HSE06 gives HfTiGe4 in Amm2 (remark: without LO-TO splitting) an ω$_{max}$(Γ) of 261 cm^-1.
AM05 predicts that tungsten diarsenide (WAs$_{2}$) in P6$_{3}$/mmc has a lowest zone-center optical phonon frequency (negative if imaginary) of 47.93 cm^-1.
r²SCAN predicts that TiSiC2 in P-4m2 has a lowest zone-center optical phonon frequency (negative if imaginary) of 149.2 cm^-1.
r²SCAN predicts that molybdenum(VI) sulfide (MoS$_{3}$) in Imma has a lowest zone-center optical phonon frequency (negative if imaginary) of -171.6 cm^-1.